Computed values

formula	symmetry	method	high-frequency relative permittivity	lowest optical phonon frequency at Γ [cm^-1]	highest zone-centre vibrational frequency including the LO shift [cm^-1]
Ba(SCN)Cl	P21/m	hybrid DFT (HSE06)	3.12	58	2198